Computed values

At the rev-vdW-DF2 level, ruthenium cluster (5 atoms) on SiO2 (α-cristobalite, (101) surface, 4.9 Si-CH3 per nm²) (lowest form found, unreacted with the surface) (remark: the same calculation in r2SCAN+rVV10 missed its lab check) shows a formation energy per atom relative to the bulk metal of 3.31 eV and an average energy per atom needed to remove all atoms of the cluster from the surface to vacuum as free atoms of 3.85 eV. According to harmonic transition-state theory on optB88-vdW//rev-vdW-DF2, the SiFN(CH3)2* → N(CH3)2* + SiF* reaction on silicon-terminated MnP-type RhSi(011) (axes b < a < c) (remark: the same calculation in rev-vdW-DF2 missed its lab check on barriers; a lower minimum than the products' lies just after the saddle) has a log10 of the reverse rate constant in s⁻¹ at 300 °C, per site at unit coverages of 11.3. According to ωB97M-V/C-PCM//B3LYP-D4, the splitting of the silicon model compound SiHF2-SiH3 at the Si-Si bond by HF in water (3 further explicit waters, etchant at 1 mol/L, associative path) (remark: this method missed its lab check) has a Gibbs free energy of the reactant complex relative to the separated reactants at 25 °C of 21.3 kJ mol⁻¹, a ΔG(separated reactants → TS1) for Si-F formation with 2 H transfers at 25 °C of 34.9 kJ mol⁻¹, a ΔG(INT) vs. separated reactants (adduct, 25 °C) of 24.5 kJ mol⁻¹, a Gibbs energy ΔG of the second TS (silicon–silicon bond cleavage and hydrogen transfer) relative to the separate reactants at 25 °C of 88.5 kJ mol⁻¹ and a G(product complex) − G(separated reactants) at 25 °C of -88.9 kJ mol⁻¹. According to r²SCAN ΔSCF on HSE06 geometries, the mean line of the regular O atoms inside the amorphous Al2O3 in a stack of Al2O3/SiO2/Si(001) (remark: one small model of the interface; includes this model's interface dipole) has an O 1s core-electron binding energy (CEBE) from the Si VBM, anchored to one measured line of 531.94 eV. According to r²SCAN+rVV10, the etch step (*Si)CF3 → *SiF + CF2(g) (CF2 leaving; once the site has reacted with 2 F2; C in place of the reacting Si atom) on Si(100)-(2×1), with one F on each dimer atom (1.18 nm² cell) (remark: may include the relief of strain in an etched pit; other bonds change too) has a dipole moment change Δμ_z per cell (z pointing out of the surface, after minus before the step, any volatile product removed) of 0.01 e Å. At the GGA-PBEsol level, the band of the O-H stretch of hydrogen-bonded OH bonded to two Al (the 2nd highest in wavenumber of 3 such; 3 modes per cell) at the reacting site after the step O-H* + MoF6 → O-MoF5* + HF on hydroxylated (0001) surface of α-Al2O3 at a bridging OH coverage of 15.3 nm⁻² (1.4 nm² cell) (remark: not checked against measurements; the product may have lower forms; rough, from few k-points) shows an infrared band strength per cell, summed over the two in-plane axes of 170 km/mol. At the PBE0-D3(BJ) level, gaseous InMe2(dmp) (dmp: 3-dimethylaminopropyl) shows a μ of 3.26 D, a HOMO eigenvalue of -6.17 eV, a computed energy difference between the LUMO and the HOMO of 5.82 eV, a zero-point vibrational correction of 626.5 kJ mol⁻¹, a S° at T = 298 K of 488 J/(mol K) and a harmonic IR peak position of the most intense band of 3003 cm⁻¹. At the r²SCAN+rVV10 level, adsorbed MoO2Cl2 on rutile SnO2(110) after fluorination to 4.7 terminal plus 4.7 bridging F per nm² (coverage 0.78 per nm², intact) (remark: not checked against measurements; depends on the slab's thickness; at best metastable, as a reacted form is lower in r2SCAN+rVV10) shows an E_slab+ads − E_slab − E_ads,free of -0.73 eV. At the a collision-limit estimate on ωB97M(2)//PBE0-D3(BJ) level, the gas-phase reaction SbH2(SiMe3) → SbH2 + SiMe3 (remark: not checked against measurements) shows a log10 k_∞ (s⁻¹), upper bound, 200 °C of -10.9, a log10 k_∞ (s⁻¹), upper bound, 300 °C of -5.9 and a log10 k_∞ (s⁻¹), upper bound, 400 °C of -2.4. According to HSE06 ΔSCF on r²SCAN geometries, an O atom (neighbours Ga at 1.85 Å (which has 4 O), Ga at 1.89 Å (4 O), Zn at 2.03 Å (4 O); 2.53 Å from the defect) at an O vacancy (charge +2; the missing O was bonded to 1 In, 1 Ga and 1 Zn; nearest metals Zn at 2.4 Å, In at 2.5 Å, Ga at 2.7 Å, Zn at 3.0 Å and In at 3.2 Å) in low-density a-InGaZnO4 model with ρ = 5.53 g·cm⁻³ (remark: not checked against measurements; a learned potential made the glass; without the cell's charged background, about 0.2 eV higher per unit of positive charge) has an O 1s core-level shift (CLS) from the mean O binding energy in the pristine film of 1.38 eV. At the r²SCAN+rVV10 level, wurtzite ZnO with Sr on 25% of the cation sites (stress-free, one quasi-random Zn36Sr12O48 cell) shows a crystallographic density of 5.407 g/cm³, an ω_eff,⊥ of the polar phonons (⊥ c) of 338 cm⁻¹ and an effective polar optical phonon frequency parallel to the c axis of 311 cm⁻¹. According to ωB97M-V//r²SCAN+rVV10, the etch step HCl(g) → Cl (on 1 Hf) + H (on 1 O) (HCl splitting its H-Cl bond, starting over Hf and O) on amorphous HfO2 surface with an F coverage of 6.7 nm⁻² (1.19 nm² cell) (remark: not checked against measurements; one patch of a glass that a learned potential made; the surface is metastable, as it has a lower form) has an adsorption energy of the unreacted molecule (negative = exothermic) of -0.56 eV and a reaction energy relative to the separated reactants of -1.07 eV. At the RPBE on r²SCAN geometries level, Si diffusing by the vacancy mechanism in Ti2AlC [P63/mmc, no. 194] (on Al's site, paired with a vacancy of Al) (remark: not checked against measurements; activation energies built on it missed their lab check) shows a migration barrier within the (001) plane of 0.86 eV and a highest transition-state energy among the impurity hops, referenced to the ground-state impurity–vacancy complex of 0.69 eV. At the B3LYP-D4/C-PCM level, Si-O bond scission in Si(CH3)3-OSiH3 (low-k SiCOH cluster model) by aqueous OH⁻ in the presence of N(CH3)4⁺ (3 further explicit waters, etchant at 1 mol/L, its parts already together, associative path) (remark: this method missed its lab check) shows a G(top) − G(bottom) at 25 °C for the two points that set the ωB97M-V barrier of 79.4 kJ mol⁻¹. According to r²SCAN + T-matrix and Boltzmann transport, interstitial P in BN (boron nitride) [F-43m, no. 216] (charge +1, no free-carrier scattering, 1e20 defects/cm³) (remark: this method missed its lab check on dopants that give free carriers; the defect's scattering is probably a little low) has a lattice thermal conductivity (LTC) at T = 200 K of 371 W m-1 K-1, a lattice thermal conductivity (LTC) at T = 400 K of 221 W m-1 K-1 and a lattice thermal conductivity (LTC) at T = 600 K of 195 W m-1 K-1. According to HISS, vacant O site near the boundary between non-crystalline Al2O3 and non-crystalline InGaZn4O7 (5.0 Å into the amorphous InGaZn4O7 from interface 1, at a site bonded to 1 Ga + 3 Zn) (remark: one site in one model; shallow levels aren't counted; includes a wider rearrangement of the stack; a lower structure may be missing) has a stable charge state at the VBM of amorphous InGaZn4O7 of 2 e and a stable charge state at the CBM of amorphous InGaZn4O7 of 0.00 e.